DFT results

## LaCuHf2N4 in Cmcm, La on Hf's site, in equilibrium with the phases into which the crystal would decompose
r²SCAN with HSE06 band edges results
formation energy with Fermi level at valence band top (charge 0): 1.72 eV
formation energy with Fermi level at valence band top (charge -1): 1.72 eV

## LaIrGe in I41md, (001) surface, ending in half a plane of La over Ge
r2SCAN results
work function: 2.88 eV

## Sn0.119Ge0.881O2 in P4_2/mnm, randomly substituted solid solution
r2SCAN results
formation energy: -1.80 eV per atom

## Ni3Se4O10Cl2 in C2/m, (010) surface, ending in half a plane of NiCl2 over 3 O
r²SCAN+U results
surface energy: 0.38 J/m²

## Zn2NiO4(011) in Imma, top layer a half layer of Ni, then Zn
r2SCAN results
outer atoms move out from slab middle (Ni): -0.14 Å

## spinel Y2MgS4, S_i
r²SCAN with HSE06 band edges results
transition level above valence band (+2/+1): 0.35 eV
transition level below conduction band (+2/+1): 2.43 eV
transition level above valence band (+1/0): 0.74 eV
transition level below conduction band (+1/0): 2.04 eV
transition level above valence band (0/-2): 2.75 eV
transition level below conduction band (0/-2): 0.04 eV

## Sr3GeO5 in P4/ncc, Ge_i
r²SCAN with HSE06 band edges results
remark: further charges may be stable
transition level above valence band (+4/+2): 1.37 eV
transition level below conduction band (+4/+2): 3.25 eV
transition level above valence band (+2/0): 2.76 eV
transition level below conduction band (+2/0): 1.87 eV
transition level above valence band (0/-1): 3.92 eV
transition level below conduction band (0/-1): 0.70 eV

## Cs3HgBr5(011) in Pnma, top layer Br, then Br and Hg
r²SCAN+rVV10 results
tensile surface stress averaged over directions: 0.1 N/m

## C2H5KN3O3PS2(001) in P-1, top layer H, then HS, from the bulk band edges
HSE06 results
ionization energy: 6.23 eV

## CdZn3Se4 in P-43m, Li_Cd
HSE06 results
remark: further charges may be stable
transition level above valence band (+1/-1): 0.14 eV
transition level below conduction band (+1/-1): 1.96 eV

## LaAuSn(0001) in P6_3mc, top layer Au, then Sn and, on the other side, top layer La, then Sn
r2SCAN results
mean surface energy: 1.25 J/m²
mean tensile surface stress averaged over directions: 0.4 N/m

## DyRh3B2 in P6/mmm, (11-21) surface, ending in half a plane of Rh over DyRh2B2
r2SCAN results
surface energy: 1.93 J/m²